Computed values

Q: What does ωB97X-D3(BJ) give for gaseous Nb(NEt2)2⁺ (triplet, rearranged, cation of: bis(diethylamido)niobium)?
A: The shortest Nb-N distance is 1.903 Å.